When Zr_La in CaLa₂Ag₆ in P6/mmm (site fraction 1/6) is calculated with HSE06, the average DOS within approximately ±0.4 eV of the Fermi level is 0.581 states/eV per atom.

When neutral Ptᵢ in La₆IrCoPt₂ in R3 (supercell size: 30 atoms, reference: pure elements) is calculated with optB88-vdW (remark: doubtful: it includes the strain energy of another functional's geometry), the defect formation energy is -2.0 eV.

When CsFeS₂O₈ in P3̄ is calculated with HSE06 (remark: not the ground state), the unit-cell parameter a is 4.947 angstrom and the lattice parameter c is 8.946 angstrom.

We ran AM05 on Cr3Si-type V₃Pt and found that its average DOS within approximately ±0.4 eV of the Fermi level is 1.243 states/eV per atom.

We ran r2SCAN on Ta₄VGe₃ in C2/c and found that its average DOS within approximately ±0.4 eV of the Fermi level is 0.511 states/eV per atom.

We ran PBEsol on α-WP₂ and found that its average DOS within approximately ±0.4 eV of the Fermi level is 0.303 states/eV per atom.

We ran revTPSS on Cu₂SnS₂Se in Cmc2₁ (remark: doubtful: it includes the strain energy of another functional's geometry) and found that its formation enthalpy is -0.2 eV per atom.

When the (11-20) surface of Ta2RuNiSi2 in R3m (8.1 Å film) is calculated with r2SCAN+rVV10 (remark: doubtful: the gap is so narrow that the bands may be crossed or inverted), the calculated band gap is 0.0 eV.

We ran r2SCAN on PdAu₃Cu₄Sn₄ in I4mm and found that its V/N is 18 Å3/atom.

We ran OFR2 on Sb_W in TiW₂NbSe₈ in P6̄m2 (site fraction 1/8) (remark: doubtful: it includes the strain energy of another functional's geometry) and found that its substitution energy is 3.8 eV.

When Y_Hf in HfO₂ in Pca2₁ (25% Y substitution) is calculated with AM05, the total spin magnetic moment of the cell is 1 μ_B and the maximum spin magnetic moment on a single atom is 0.225 μ_B.

When ordered CuInSi₀.₅Ge₀.₅Se₄ in C2 is calculated with HSE06, the density is 5.002 g/cm^3, the nearest-neighbor distance averaged over all atoms is 2.381 angstrom, the unit-cell parameter a is 8.302 angstrom, the unit-cell parameter b is 10.48 angstrom, the lattice parameter c is 8.312 angstrom and the angle β between the conventional lattice vectors a and c is 90.00 °.

We ran HISS on the (101) surface of Nb4Mo in I4/m (8.8 Å film) and found that its work function φ is 3.6 eV.

When Sr3Mg2Zn7 in C2/m is calculated with HSEsol, the calculated band gap is 0.0 eV.

When a (110) slab of Y₅Cu₄Al in P4/mmm (4.9 Å thick film) is calculated with HSE06, the average DOS within approximately ±0.2 eV of the Fermi level is 0.902 states/eV per atom.

When a (101) slab of Pd₅Ag in P4/mmm (10.7 Å thick film) is calculated with LDA (remark: doubtful: it includes the strain energy of another functional's geometry), the surface energy per unit area is 2.0 J/m2.

When a neutral O interstitial in Hf6CN5 in P2/m (24-atom cell) is calculated with HSE06, the average DOS within approximately ±0.4 eV of the Fermi level is 0.154 states/eV per atom.

When an atomically thin sheet of SbSeCl in P2₁/m (1-layer) is calculated with GW (G₀W₀@PBE), the calculated smallest direct gap is 2.732 eV.

We ran PBEsol on Au₉CuAg₂ in Cmmm and found that its calculated band gap is 0.0 eV.

We ran LDA on Co₂Ni in I4/mmm and found that its average DOS within approximately ±0.2 eV of the Fermi level is 1.164 states/eV per atom, its mean Fermi velocity ⟨v_F⟩ is 2.974 10⁵ m/s, its DOS spin polarization near E_F is -71.20 % and its maximum spin magnetic moment on a single atom is 1.565 μ_B.

When a sheet of orthorhombic SiP2 in Pnma (1 layer) is calculated with LDA, the hole effective mass (harmonic mean over directions) is 2.224 m₀.

When a (101) slab of Hf₂IrCo₂ in P4/mbm (9.1 Å thick film) is calculated with PBEsol, the work function φ is 3.8 eV.

When Bi_Sm in SmTlS₂ in R3̄m (site fraction 1/7) is calculated with optPBE-vdW, the average DOS within approximately ±0.4 eV of the Fermi level is 1.205 states/eV per atom, the DOS spin polarization near E_F is 88.69 %, the total spin magnetic moment of the cell is 30.33 μ_B and the maximum spin magnetic moment on a single atom is 5.145 μ_B.

We ran MACE-MPA-0 (machine-learned potential) on an atomically thin sheet of MnFeS₂ in P4̄m2 (1-layer) (remark: doubtful: it includes the strain energy of another functional's geometry) and found that its formation enthalpy is -0.5 eV per atom.